## Mn₃Fe₅ (Cmm2, No. 35), strained +4.5% in shear between [100] and [001]
GGA-PBEsol results
average nearest-neighbour interatomic distance: 2.354 Å
shortest Mn–X distance (X in the first shell): 2.311 Å
first-shell Mn bond distance (max.): 2.484 Å

## SrMn₂As₂ (P3̄m1, No. 164), (0001) in-plane biaxial strain of +0.8%
GGA-PBE results
magnetic moment per atom: 0.00 μB per atom